Computed values

Compound, Case, Method, Remark, Result
MoH(CO)2/Mo(110), -, RPBE//rev-vdW-DF2, the same calculation in rev-vdW-DF2 missed its lab check, "formation energy (against Mo(s), CH4(g), H2O(g) and H2(g)) 2.40 eV"
SiH2N(C(CH3)(NCH3))(CH3) adsorbed on Ru(0001), -, optB88-vdW//rev-vdW-DF2, "the same calculation in rev-vdW-DF2 missed its lab check; some starts fell apart, so it may be short-lived", "formation energy (against CH4(g), NH3(g), SiH4(g) and H2(g)) 0.68 eV"
interstitial O in amorphous InGaZnO4, "at a site where it rests at charge 0 as a peroxide ion, with O bonded to In at 2.15 Å, Ga at 2.20 Å, In at 2.30 Å, and O bonded to Ga at 1.95 Å, Zn at 2.13 Å, Fermi level at the conduction band minimum, against ½O2", hybrid DFT (HSE06), "a learned potential made the glass; not checked against measurements, and a related check on crystals missed; a single hole may be bound too weakly; one site in one model; includes a lasting rearrangement of the glass", formation energy (charge -1) 0.94 eV